| Crystal | Symmetry | Case | measured | Theory | Remark | Result |
|---|---|---|---|---|---|---|
| tetragonal RuLaCa2Sr | P4/mmm | - | - | r2SCAN+rVV10 | - | formation energy 0.0 eV per atom |
| tetragonal AuNa3I2 | I4/mmm | - | - | r2SCAN+D3(BJ) | - | hole mass (harmonic mean over directions) 1.259 m_e |
| hexagonal CuAl | P6/mmm | - | CuAl (C2/m): band gap = 0 eV (metallic, no gap) | TM | - | calculated band gap 0.0 eV |
| trigonal LaMg2S3 | P-3m1 | - | - | HSE06 | - | lowest optical phonon at the zone centre (negative if imaginary) 107.4 cm⁻¹ |
| tetragonal AlAuRh2 | P4/mmm | - | - | WC | - | density of states within about 0.2 eV of the Fermi level 0.946 states/eV per atom; mean Fermi velocity 3.003 10⁵ m/s |
| orthorhombic Ru4Sr2Si2AsP | Amm2 | uniaxial [010] strain of -1% | - | MACE-MPA-0 (machine-learned potential) | without LO-TO splitting | highest zone-center phonon 362 cm⁻¹ |
| monoclinic Bi2Sn3Cd3AsSb3 | Cm | - | - | r2SCAN+SOC | doubtful: it includes the strain energy of another functional's geometry | formation energy 0.0 eV per atom |
| trigonal Ta4TeSe7 | P3m1 | - | - | HSEsol | doubtful: it includes the strain energy of another functional's geometry | energy of mixing from TaSe2 and TaTe2 in the P-3m1 structure 5.930 meV/atom |
| TaW2MoP4 | Amm2 | - | - | LDA | - | density of states within about 0.2 eV of the Fermi level 0.377 states/eV per atom |
| V2CrMoPt8 | Fmmm | - | - | r2SCAN | not the ground state; doubtful | magnetic moment 0.0 μB per atom |
| cubic ZrSi (zirconium monosilicide) | Fm-3m | - | - | HSE06 | doubtful: it includes the strain energy of another functional's geometry | energy relative to the Cmcm structure 253.8 meV/atom |
| tetragonal MgGeP2 (magnesium germanium phosphide) | I-42d | (100) biaxial strain, ε = +2% | unstrained MgGeP2 (sphalerite, F-43m): band gap = 2.0 eV | HSE06 | - | calculated smallest direct gap 2.236 eV; energy relative to the unstrained cell 5.604 meV/atom; mean in-plane stress, positive in tension 1.997 GPa |
| trigonal Hf5S3Se5Te2 | P3m1 | - | - | rVV10 | - | bulk modulus 35 GPa |
| LaScPd2 | P4/mmm | - | - | MACE-MPA-0 (machine-learned potential) | - | lowest optical phonon at the zone centre (negative if imaginary) 56.61 cm⁻¹ |
| zircon-type lutetium orthovanadate | I4_1/amd | - | - | vdW-DF2 | doubtful: it includes the strain energy of another functional's geometry | formation energy -3.4 eV per atom |
| trigonal VSnHf2Se8 | P3m1 | - | - | r2SCAN+rVV10 | - | magnetic moment 0.1 μB per atom |